Calculated properties

CuPt (P4/mmm) was studied in HISS, where its lowest zone-center optical phonon frequency (negative if imaginary) equals 159.8 cm-1. Within EAM (force field), AlCu$_{2}$Ni (I$\bar{4}$m2) is found to have a lowest zone-center optical phonon frequency (negative if imaginary) of 158.9 cm-1. Within HSE06, NV$_{3}$ (P6$_{3}$22) is found to have a lowest zone-center optical phonon frequency (negative if imaginary) of -85.68 cm-1. Within PBEsol, AsILi$_{6}$O$_{5}$ (F$\bar{4}$3m) is found to have a lowest zone-center optical phonon frequency (negative if imaginary) of 103.7 cm-1, a mean electronic dielectric constant ε$_{∞}$ of 3.337, a long-wavelength index of refraction (isotropic average) of 1.827 and an extraordinary minus ordinary refractive index of 0.000. Within r2SCAN, Al$_{3}$GaO$_{6}$ (Pc) (under uniaxial strain of +2% in the [010] direction, other dimensions fixed) is found to have a lowest zone-center optical phonon frequency (negative if imaginary) of 164.6 cm-1, a mean electronic dielectric constant ε$_{∞}$ of 3.460 and a long-wavelength index of refraction (isotropic average) of 1.860. Within r2SCAN, rock-salt BaTe (Fm-3m) (+0.75% biaxial strain in the (001) plane) is found to have a lowest zone-center optical phonon frequency (negative if imaginary) of 88.61 cm-1, an average κ$_{L}$ at room temperature of 7.623 W/(m·K), a lattice contribution to the thermal conductivity normal to the c axis at room temperature of 7.334 W/(m·K), a c-axis κ$_{lat}$ at room temperature of 8.201 W/(m·K) and an average κ$_{L}$ at room temperature (isotopically pure) of 7.879 W/(m·K). Within HSE06+D3(BJ), Cl$_{6}$Li$_{2}$Re (R$\bar{3}$) is found to have a lowest zone-center optical phonon frequency (negative if imaginary) of 100.2 cm-1. Within LDA, Ba$_{2}$O$_{6}$SbTl (I4/m) is found to have a lowest zone-center optical phonon frequency (negative if imaginary) of 34.78 cm-1. Within PBEsol, SrLaIr4 (F-43m) is found to have a lowest zone-center optical phonon frequency (negative if imaginary) of 66.16 cm-1. Within PBEsol, Sr2HfSnO6 (C2/m) is found to have a lowest zone-center optical phonon frequency (negative if imaginary) of 74.05 cm-1, a mean electronic dielectric constant ε$_{∞}$ of 4.317 and a long-wavelength index of refraction (isotropic average) of 2.078. HfNi$_{3}$ (Pm$\bar{3}$m) (fixed HfIr$_{3}$ cell) was studied in SOGGA, where its lowest zone-center optical phonon frequency (negative if imaginary) equals 105.8 cm-1. Within PET-OMat-S (machine-learned potential), CdMg$_{2}$S$_{4}$Zn (P3m1) is found to have a lowest zone-center optical phonon frequency (negative if imaginary) of 41.00 cm-1, an average κ$_{L}$ at room temperature of 8.019 W/(m·K), a lattice contribution to the thermal conductivity normal to the c axis at room temperature of 9.442 W/(m·K), a c-axis κ$_{lat}$ at room temperature of 5.173 W/(m·K) and an average κ$_{L}$ at room temperature (isotopically pure) of 8.289 W/(m·K). Within PBEsol, Fe$_{2}$Ga$_{3}$Ti$_{3}$ (P$\bar{6}$2m) is found to have a lowest zone-center optical phonon frequency (negative if imaginary) of 121.1 cm-1. CsLiSe (P4/nmm) was studied in LDA, where its lowest zone-center optical phonon frequency (negative if imaginary) equals 59.58 cm-1. Cu3Au-type MnPt$_{3}$ (+2% (111) biaxial strain, out-of-plane dimension fixed) was studied in MACE-MPA-0 (machine-learned potential), where its lowest zone-center optical phonon frequency (negative if imaginary) equals 99.54 cm-1. Within PBEsol, α-GeTe (R3m) (+1% biaxial strain in the (0001) plane) is found to have a lowest zone-center optical phonon frequency (negative if imaginary) of 61.92 cm-1 and a c-axis κ$_{lat}$ at room temperature of 3.132 W/(m·K). Experimentally, unstrained GeTe (R3m) has a thermal conductivity of 7 W/(m K) (300 K). Tl3Cd2Cl7 (I4/mmm) was studied in HISS+SOC, where its lowest zone-center optical phonon frequency (negative if imaginary) equals -30.24 cm-1. Within PET-OMat-S (machine-learned potential), BKP$_{2}$Rb$_{2}$ (I4/mmm) is found to have a lowest zone-center optical phonon frequency (negative if imaginary) of -52.11 cm-1. Au$_{3}$NaSe$_{4}$Zr (P$\bar{4}$3m) was studied in PBEsol, where its lowest zone-center optical phonon frequency (negative if imaginary) equals 23.76 cm-1. Within r2SCAN, corundum O$_{3}$V$_{2}$ (+2% isotropic strain within the (11$\bar{2}$0) plane) (remark: doubtful) is found to have a lowest zone-center optical phonon frequency (negative if imaginary) of 186.2 cm-1. Within PBEsol, BaC$_{4}$N$_{4}$PbS$_{4}$ (C2) is found to have a lowest zone-center optical phonon frequency (negative if imaginary) of 23.24 cm-1. Cd$_{3}$S$_{3}$TeZn (P3m1) (-1.5% isotropic strain within the (0001) plane) was studied in r2SCAN, where its lowest zone-center optical phonon frequency (negative if imaginary) equals 22.58 cm-1. Within PBEsol, AlAs (P4$_{2}$/mnm) is found to have a lowest zone-center optical phonon frequency (negative if imaginary) of 25.68 cm-1, an average κ$_{L}$ at room temperature of 22.53 W/(m·K), a lattice contribution to the thermal conductivity normal to the c axis at room temperature of 19.51 W/(m·K), a c-axis κ$_{lat}$ at room temperature of 28.56 W/(m·K) and an average κ$_{L}$ at room temperature (isotopically pure) of 22.53 W/(m·K). In the lab, AlAs (F-43m) shows a thermal conductivity of 0.8 W/(cm K) (300 K). In the lab, AlAs (sphalerite, F-43m) shows a thermal conductivity of 84 W/(m K) (300 K). In the lab, AlAs (zincblende, F-43m) shows a thermal conductivity of 0.91 W/(cm K) (300 K). RaCd2Sb2 (P-3m1) (at 6 GPa) was studied in PET-MAD-S 1.6 (machine-learned potential), where its lowest zone-center optical phonon frequency (negative if imaginary) equals 44.92 cm-1.